Task: estimate the DFT-r2SCAN result for NbRuCoTi (F-43m, cubic) (remark: not the ground state).
Answer: bulk modulus K 208 GPa

Task: estimate the PET-MAD-S 1.6+D3(BJ) (machine-learned potential) result for Na4ZnAs2 (R-3m).
Answer: bulk modulus K 24 GPa

Task: estimate the DFT-r2SCAN result for Ta3Ag (Pm-3n, cubic).
Answer: bulk modulus K 195 GPa

Q: What does DFT-PBEsol give for KCdInCl6 (P312)?
A: The bulk modulus K is 17 GPa.